Simulation summary

r²SCAN gives Zr2Al in P-62m a formation energy from the elements of -0.32 eV atom⁻¹.

GGA-PBE gives tetragonal cobalt iridium oxide CoIrO<sub>4</sub> in P-42<sub>1</sub>m, #113 a formation energy from the elements of -0.89 eV atom⁻¹.

GGA-PBE gives RhSb in Pnma a formation energy from the elements of -0.47 eV atom⁻¹.

HSE06+D3 gives rhombohedral cesium thallium oxide CsTlO<sub>2</sub> in R-3m, #166 a formation energy from the elements of -0.98 eV atom⁻¹.